{"compound": "monoclinic CePbSr4O8", "space_group": "No. 10", "method": "DD-r2SCANH with spin-orbit coupling", "DD-r2SCANH minimum direct gap minus fundamental gap [eV]": 0.22}
{"compound": "monoclinic Au2Na3O4F", "space_group": "No. 12", "method": "DD-r2SCANH with spin-orbit coupling", "DD-r2SCANH minimum direct gap minus fundamental gap [eV]": 0.32}
{"compound": "B1 strontia", "method": "DD-r2SCANH with spin-orbit coupling", "DD-r2SCANH minimum direct gap minus fundamental gap [eV]": 0.08}
{"compound": "trigonal Al3Pb3SbSi2O14", "space_group": "No. 150", "method": "DD-r2SCANH with spin-orbit coupling", "DD-r2SCANH minimum direct gap minus fundamental gap [eV]": 0.23}
{"compound": "orthorhombic HfLuRbO4", "space_group": "No. 26", "method": "DD-r2SCANH with spin-orbit coupling", "DD-r2SCANH minimum direct gap minus fundamental gap [eV]": 0.00}
{"compound": "rhombohedral Bi2LiSbO6", "space_group": "No. 146", "method": "DD-r2SCANH with spin-orbit coupling", "DD-r2SCANH minimum direct gap minus fundamental gap [eV]": 0.19}
{"compound": "RbCu3O2", "space_group": "C2/c", "method": "DD-r2SCANH with spin-orbit coupling", "DD-r2SCANH minimum direct gap minus fundamental gap [eV]": 0.00}
{"compound": "monoclinic ZnLi2SiS4", "space_group": "No. 7", "method": "DD-r2SCANH with spin-orbit coupling", "DD-r2SCANH minimum direct gap minus fundamental gap [eV]": 0.00}
{"compound": "orthorhombic strontium thioaluminate", "space_group": "No. 66", "method": "DD-r2SCANH with spin-orbit coupling", "DD-r2SCANH minimum direct gap minus fundamental gap [eV]": 0.02}
{"compound": "TlLuTe2", "space_group": "R-3m", "method": "DD-r2SCANH with spin-orbit coupling", "DD-r2SCANH minimum direct gap minus fundamental gap [eV]": 0.98}
{"compound": "Si3O4F4", "space_group": "I4/mcm", "method": "DD-r2SCANH", "DD-r2SCANH minimum direct gap minus fundamental gap [eV]": 0.08}
{"compound": "Li2Y2CdTe5", "space_group": "P3m1", "method": "DD-r2SCANH with spin-orbit coupling", "DD-r2SCANH minimum direct gap minus fundamental gap [eV]": 0.95}